monoclinic potassium cyanamide (#12) was studied in r2SCAN, where its calculated band gap Eg equals 3.9 eV.
Within HISS, orthorhombic OSiV3 (#63) is found to have a calculated band gap Eg of 0.0 eV.